Calculated properties

| crystal | space group | system | method | remark | formation enthalpy [eV atom⁻¹] |
|---|---|---|---|---|---|
| CaBAsO₅ | P3₁21 | - | MACE-MPA-0 (machine-learned potential) | - | -2.32 |
| Ti₂GaC | R3m | - | PBEsol | - | -0.81 |
| Ag₄InGaB₂S₈ | C2 | - | LDA | doubtful: it includes the strain energy of another functional's geometry | -0.42 |
| Ca₂RuIrO₆ | C2/m | - | PBEsol | doubtful | -1.84 |
| Ba5Sr3Ca2Zn2 | I4mm | I4mm order with 29% unlike pairs | rev-vdW-DF2 | doubtful: it includes the strain energy of another functional's geometry | -0.07 |
| CsRbPdSi₂ | P3m1 | - | SevenNet-0 (machine-learned potential) | - | 0.09 |
| UMn₂Ge₂ | I4/mmm | - | PET-OMat-S (machine-learned potential) | - | -0.24 |
| ZrTa₂Si₂ | P4/mbm | - | LDA | doubtful: it includes the strain energy of another functional's geometry | -0.69 |
| SnGeSi | P3̄m1 | - | r2SCAN | - | 0.16 |
| HfSnSSe3 | Cm | - | MACE-MPA-0 (machine-learned potential) | doubtful: it includes the strain energy of another functional's geometry | -0.83 |
| Ru₄Zn₃Sn | I4/mmm | - | r2SCAN | - | 0.06 |
| In₂SnAs | P6₃/mmc | - | optPBE-vdW | - | 0.00 |
| ZrTiVN₃ | P3̄m1 | P-3m1 order with 0% unlike pairs | r2SCAN | - | -1.65 |
| TiRhCu2 | I4/mmm | - | PBEsol | - | -0.41 |
| Zr₅Mn₄Ru | P4/mmm | - | SevenNet-0 (machine-learned potential) | - | -0.17 |
| Bi4SeS2 | R-3m | - | r2SCAN+SOC | doubtful: it includes the strain energy of another functional's geometry | -0.21 |